- CO(ads) on Si-terminated WSi2(112), tetragonal phase: rev-vdW-DF2 (remark: this method missed its lab check on binding energies) adsorption free energy in the harmonic approximation at 200 °C and 10 Pa 0.32 eV, adsorption free energy in the harmonic approximation at 300 °C and 10 Pa 0.56 eV, adsorption free energy in the harmonic approximation at 400 °C and 10 Pa 0.79 eV
- Al/Ir-terminated IrAl(110) with adsorbed AlClI2: optB88-vdW//rev-vdW-DF2 (remark: the same calculation in rev-vdW-DF2 missed its lab check on binding energies) adsorption free energy in the harmonic approximation at 200 °C and 10 Pa -1.77 eV, adsorption free energy in the harmonic approximation at 300 °C and 10 Pa -1.50 eV, adsorption free energy in the harmonic approximation at 400 °C and 10 Pa -1.23 eV
- SiHF3 adsorbate on Mo(110): r2SCAN+rVV10//rev-vdW-DF2 (remark: the same calculation in rev-vdW-DF2 missed its lab check on binding energies; some starts fell apart, so it may be short-lived) adsorption free energy in the harmonic approximation at 200 °C and 10 Pa 0.76 eV, adsorption free energy in the harmonic approximation at 300 °C and 10 Pa 0.98 eV, adsorption free energy in the harmonic approximation at 400 °C and 10 Pa 1.19 eV
- CH4 adsorbed on (10-11)-oriented ε-TaN terminated by nitrogen atoms: r2SCAN+rVV10//rev-vdW-DF2 (remark: the same calculation in rev-vdW-DF2 missed its lab check on binding energies) adsorption free energy in the harmonic approximation at 200 °C and 10 Pa 0.44 eV, adsorption free energy in the harmonic approximation at 300 °C and 10 Pa 0.64 eV, adsorption free energy in the harmonic approximation at 400 °C and 10 Pa 0.83 eV